Computed values

Q: What does r²SCAN0 give for ScPSe3 (P21/m)?
A: The computed Eg is 1.4 eV.